Simulation summary

Formula	Space group	System	Method	Remark	Result
B20 CoSi	-	r2SCAN-relaxed structure	PBEsol	-	resistivity–mean free path product, constant-λ approximation 99.9 ×10⁻¹⁶ Ω m²
LuCd2	P6/mmm	-	TASK	not checked against measurements; the lattice has imaginary phonons at 295 K in one or more functionals	ρ₀λ product along a (constant mean free path approximation) 13.1 ×10⁻¹⁶ Ω m²; ρ₀λ product along c (constant mean free path approximation) 7.88 ×10⁻¹⁶ Ω m²; ρλ averaged over directions at constant λ 10.7 ×10⁻¹⁶ Ω m²
Al3 Ge4 La2	Cmce	structure optimized with r2SCAN, axes chosen so that b > c > a	HSE06	-	ρ₀λ product along a (constant mean free path approximation) 18.1 ×10⁻¹⁶ Ω m²; product of bulk resistivity and electron mean free path for current along b, with constant mean free path 53.4 ×10⁻¹⁶ Ω m²; ρ₀λ product along c (constant mean free path approximation) 32.7 ×10⁻¹⁶ Ω m²; ratio λ/⟨σ⟩ of mean free path to direction-averaged conductivity (constant λ) 28.7 ×10⁻¹⁶ Ω m²
B2 C1 La1 Ni2	I4/mmm	r2SCAN-relaxed structure	PBEsol	-	ρ₀λ product along a (constant mean free path approximation) 10.1 ×10⁻¹⁶ Ω m²; ρ₀λ product along c (constant mean free path approximation) 19.1 ×10⁻¹⁶ Ω m²; ratio λ/⟨σ⟩ of mean free path to direction-averaged conductivity (constant λ) 12.0 ×10⁻¹⁶ Ω m²